HSE06 ΔSCF on r2SCAN+rVV10 geometries predicts that a surface Hf atom (bonded to 6 O, and to Cl of the adsorbate; 1.1 Å below the adsorbate-free surface's top heavy atom) beside the adsorbed product of the step O-H* + TaCl5 → O-TaCl4* + HCl on hydroxylated monoclinic HfO2(001) surface (7.6 bridging OH/nm²) (surface coverage 0.95 nm⁻²) (remark: its lab check passed, but had no case like this; its calibration, in a metal, may not carry over; the product may have lower forms; less sure for a transition metal in a compound) has a binding energy E_b of the hafnium 4f7/2 level with respect to the vacuum level of the surface without adsorbates (calibrated to one measured line) of 21.72 eV.